Relaxed structures from a DFT study of Ga on Al's site next to interstitial Cu in Al2O3 (R-3c)

They can include metastable forms, forms that only their symmetry keeps from distorting, and reference structures, such as a clean host or a free molecule. Many lattices were held, and may come from another functional. Learned potentials proposed many of the starting structures, and made any amorphous part.

A supercell with the defect (75 Al, 1 Cu, 1 Ga and 114 O atoms, charge +2, net moment 1 μB), relaxed in HSE06:
191
Lattice="4.7596 10.9917 -4.3321 7.1393 -9.6178 -4.3321 -11.8989 -1.374 -4.3321" pbc="T T T"
Ga 0.021 -0.038 -11.16
Al -2.419 1.38 -10.906
Al 0.001 -2.776 -10.585
Al 2.394 1.386 -10.589
O -3.121 -2.883 -9.755
O 4.027 -1.262 -9.753
O -3.276 -0.042 -9.819
O -3.151 2.829 -9.795
O -3.105 -5.391 -9.744
O -0.928 -4.125 -9.739
O 1.651 -2.858 -9.748
O -0.733 -1.268 -9.714
O 1.459 0.024 -9.715
O 6.207 -0.002 -9.749
O -0.818 1.338 -9.713
O 4.03 1.262 -9.749
O 1.658 2.864 -9.745
O -0.941 4.118 -9.732
O -3.108 5.375 -9.743
Al -4.757 -5.486 -8.908
Al -0.002 -5.496 -8.898
Al -2.386 -1.456 -8.919
Al 2.397 -1.386 -8.902
Al 7.127 -1.378 -8.913
Al 4.754 2.747 -8.909
Al -4.828 2.781 -8.927
Al 0.055 2.808 -8.885
Al -2.372 6.888 -8.909
Cu -2.391 1.377 -8.654
Al 9.505 -0.038 -8.454
Al -4.751 -8.213 -8.449
Al -2.381 -4.146 -8.419
Al 2.376 -4.118 -8.419
Al -4.819 -0.056 -8.439
Al 0.064 -0.031 -8.408
Al 4.751 -0.003 -8.429
Al 2.401 4.134 -8.419
Al -2.38 4.201 -8.402
Al -4.736 8.233 -8.442
O 10.213 1.491 -7.666
O 8.024 2.727 -7.653
O -3.828 -9.563 -7.583
O -1.647 -8.352 -7.58
O -6.427 -8.334 -7.637
O -4.036 -6.751 -7.572
O 0.727 -6.754 -7.588
O -6.212 -5.487 -7.58
O -1.457 -5.499 -7.576
O 3.302 -5.485 -7.581
O -4.029 -4.231 -7.581
O 0.725 -4.234 -7.579
O 5.489 -4.229 -7.579
O -6.407 -2.632 -7.589
O -1.655 -2.631 -7.58
O 3.11 -2.637 -7.584
O 7.867 -2.637 -7.583
O -3.821 -1.366 -7.595
O 0.931 -1.388 -7.571
O 5.678 -1.373 -7.584
O 10.445 -1.371 -7.57
O -6.419 -0.113 -7.582
O 3.103 -0.113 -7.583
O 7.862 -0.118 -7.595
O -3.969 1.427 -7.584
O 0.708 1.5 -7.577
O 5.473 1.484 -7.585
O -6.193 2.733 -7.586
O 3.298 2.749 -7.579
O -4.028 3.985 -7.587
O 0.731 4.017 -7.573
O 5.486 4.007 -7.575
O -6.41 5.585 -7.578
O -1.638 5.629 -7.575
O 3.111 5.611 -7.578
O -3.827 6.859 -7.591
O 0.925 6.871 -7.581
O -6.373 8.056 -7.6
O -1.655 8.139 -7.587
O -4.046 9.729 -7.578
O -1.616 -0.079 -7.527
O -1.488 2.795 -7.5
Al -7.134 -6.836 -6.759
Al 7.105 1.351 -6.774
Al -2.379 -6.867 -6.738
Al 2.364 -6.853 -6.745
Al -4.764 -2.752 -6.74
Al 0.005 -2.758 -6.73
Al 9.515 -2.755 -6.74
Al 4.756 -2.744 -6.742
Al -7.142 1.37 -6.734
Al 2.385 1.372 -6.736
Al -4.759 5.504 -6.739
Al 0.008 5.513 -6.725
Al 4.758 5.499 -6.742
Al -2.387 9.617 -6.743
Al -2.352 1.379 -6.411
Al 2.353 -9.622 -6.259
Al -4.754 -5.489 -6.258
Al -0.006 -5.493 -6.254
Al 4.766 -5.474 -6.253
Al -7.138 -1.375 -6.261
Al 2.38 -1.376 -6.254
Al 7.13 -1.391 -6.272
Al -9.51 2.749 -6.255
Al 4.751 2.748 -6.26
Al -2.379 6.875 -6.257
Al 2.381 6.864 -6.258
Al 7.136 6.877 -6.272
Al -2.382 -1.403 -6.235
Al -4.778 2.78 -6.23
Al 0.032 2.77 -6.222
O 4.019 -9.745 -5.453
O 1.637 -8.125 -5.423
O 6.424 -8.131 -5.436
O -0.924 -6.866 -5.412
O 3.827 -6.859 -5.444
O -3.111 -5.61 -5.409
O 1.647 -5.603 -5.416
O 6.419 -5.6 -5.415
O -5.489 -4.01 -5.417
O -0.733 -4.006 -5.417
O 4.031 -4.007 -5.412
O -3.307 -2.754 -5.417
O -8.058 -2.747 -5.421
O 1.455 -2.746 -5.413
O 6.213 -2.748 -5.417
O -10.246 -1.489 -5.403
O -5.482 -1.485 -5.428
O -0.73 -1.478 -5.412
O 4.027 -1.489 -5.419
O -7.859 0.113 -5.415
O -3.09 0.091 -5.353
O 1.651 0.115 -5.42
O 6.407 0.107 -5.423
O -10.435 1.378 -5.417
O -5.659 1.371 -5.43
O 3.84 1.372 -5.416
O -7.855 2.635 -5.419
O -3.135 2.638 -5.352
O 1.665 2.638 -5.41
O 6.427 2.623 -5.412
O -5.492 4.245 -5.413
O -0.728 4.237 -5.402
O 4.04 4.232 -5.407
O -3.303 5.493 -5.425
O 1.459 5.494 -5.414
O 6.208 5.51 -5.424
O -0.73 6.757 -5.415
O 4.027 6.753 -5.414
O 1.647 8.348 -5.419
O 6.418 8.35 -5.427
O 3.839 9.606 -5.409
O -0.897 1.403 -5.335
Al 4.751 -8.247 -4.733
Al -2.382 -4.124 -4.57
Al 2.38 -4.115 -4.579
Al -9.507 0.004 -4.579
Al -4.773 -0.011 -4.56
Al 0.023 -0.011 -4.55
Al 4.738 -0.013 -4.579
Al -2.379 4.146 -4.552
Al 2.386 4.125 -4.567
Al 4.768 8.226 -4.585
Al 2.354 -6.856 -4.114
Al -4.761 -2.751 -4.09
Al 0 -2.755 -4.088
Al 4.761 -2.745 -4.097
Al -7.142 1.379 -4.089
Al 2.388 1.377 -4.086
Al 0.005 5.497 -4.085
Al 4.744 5.498 -4.089
Al -2.379 1.374 -3.931
O 3.111 -5.391 -3.251
O 0.925 -4.125 -3.253
O -1.651 -2.863 -3.252
O 3.115 -2.864 -3.251
O -4.041 -1.267 -3.253
O -6.222 0 -3.256
O 3.303 -0.003 -3.25
O 0.93 4.123 -3.251
O 0.732 -1.267 -3.248
O -1.447 -0.011 -3.218
O -4.045 1.261 -3.224
O 0.743 1.255 -3.241
O -1.645 2.872 -3.217
O 3.115 2.861 -3.247
O 3.111 5.382 -3.244
Al -2.389 -1.394 -2.416
Al 2.385 -1.379 -2.414
Al 0.026 2.752 -2.412
Al 0.016 -0.017 -1.92
